Computed values

| Crystal | Space group | Functional | Atomic volume [Å³ per atom] |
|---|---|---|---|
| rhombohedral ordered Mg0.5Zn0.5Se | R3m, #160 | PBE+D4 | 25 |
| rhombohedral ordered PbS0.5Se0.5 | R-3m, #166 | PET-MAD-S 1.6 (machine-learned potential) | 28 |